First-principles data

The reaction OctPO3H2 → C8H18O3P* + H* (by O-H scission, opening one of the surface's Si-O bonds; OctPO3H2 = octylphosphonic acid) on methylated a-SiO2 representing SiOCH, with surface densities of 2.8 nm⁻² for Si-CH3 and 1.4 nm⁻² for OH (2.90 nm² cell, gas at 10 Pa) was studied in transition-state theory on HSE06-D3(BJ)//r²SCAN+rVV10 (remark: r2SCAN+rVV10 missed its lab check on sticking probabilities; one patch of a glass that a learned potential made; the slab may have a lower form; with estimated vibrations), where its log k (base 10, k in s⁻¹) for the surface reaction from the adsorbed state at 250 °C equals -3.4.
Within transition-state theory on ωB97M-V//r²SCAN+rVV10, the reaction [C2H5O]* + Ru(tmm)(CO)3 → [C2H5O]Ru(tmm)(CO)2* + CO (Ru(tmm)(CO)3 = tricarbonyl(trimethylenemethane)ruthenium) at a full inhibitor layer of ethanol (bound by EtOH + OH* → C2H5O* + H2O; 5.9 per nm²), less one molecule per cell, on OH-terminated amorphous HfO2 (6.7 OH nm⁻²) (1.19 nm² cell, gas at 10 Pa) (remark: not checked against measurements; a higher saddle may lie on the way; from a constrained structure, not a true saddle; one patch of a glass that a learned potential made; the constraint may raise the top; with estimated vibrations) is found to have a log k (base 10, k in s⁻¹) for the surface reaction from the adsorbed state at 250 °C of -17.3.
The reaction MoCl5 → MoCl4* + Cl* at a full inhibitor layer of bis(dimethylamino)dimethylsilane (bound by SiMe2(NMe2)2 + H* → SiC4H12N* + C2H7N; 1.8 per nm²), less one molecule per cell, on amorphous Al2O3 with 7.2 OH per nm² (1.11 nm² cell, gas at 10 Pa) was studied in transition-state theory on HSE06-D3(BJ)//r²SCAN+rVV10 (remark: not checked against measurements; its electronic state is in doubt; one patch of a glass that a learned potential made; the slab has a lower form; with estimated vibrations), where its log k (base 10, k in s⁻¹) for the surface reaction from the adsorbed state at 400 °C equals 5.0.
Within transition-state theory on rev-vdW-DF2//r²SCAN+rVV10, the reaction [C2H3O2]* + HfCpCl3 → Cl* + [C2H3O2]Hf(C5H5)Cl2 (HfCpCl3 = trichloro(cyclopentadienyl)hafnium) at a full inhibitor layer of acetic acid (bound by AcOH + NH2* → C2H3O2* + NH3; 4.3 per nm²), less one molecule per cell, on amorphous Si3N4 surface with 4.3 NH2 nm⁻² and 4.3 NH nm⁻² (1.16 nm² cell, gas at 10 Pa) (remark: not checked against measurements; its edge-sharing tetrahedra may be unusually reactive; one patch of a glass that a learned potential made; the slab has a lower form; with estimated vibrations) is found to have a log k (base 10, k in s⁻¹) for the surface reaction from the adsorbed state at 250 °C of -5.7.
Within transition-state theory on rev-vdW-DF2//r²SCAN+rVV10, the reaction [CH2O]* + Mo(cht)(CO)3 → [CH2O]Mo(cht)(CO)2* + CO (Mo(cht)(CO)3 = tricarbonyl(cycloheptatriene)molybdenum) at a full inhibitor layer of trimethoxy(propyl)silane (bound by Si(nPr)(OMe)3 → SiC5H13O2* + CH2O* + ½ H2; 2.0 per nm²) on bare W(110) surface (1.48 nm² cell, gas at 10 Pa) (remark: not checked against measurements; from a constrained structure, not a true saddle; the constraint may raise the top; with estimated vibrations) is found to have a log k (base 10, k in s⁻¹) for the surface reaction from the adsorbed state at 250 °C of -11.8.